DFT results

According to HSE06 ΔSCF on r²SCAN+rVV10 geometries, a W atom (in F4W; bonded to 4 F, and to 2 O of the surface) of the adsorbed product of the step WF5* → WF4* + F* (earlier: WF6 dissociates at its bond to F) on bare, unpassivated ($\bar{1}$11) surface of the monoclinic polymorph of ZrO$_2$ (adsorption density 0.75 nm⁻²) (remark: not checked against measurements; the product may have lower forms; less sure, as electrons probably drifted into a level that the hole pulls down; less sure for a transition metal in a compound) has a core-level W 4f7/2 binding-energy shift (relative to W bonded to 6 F in gaseous WF6) of -4.42 eV.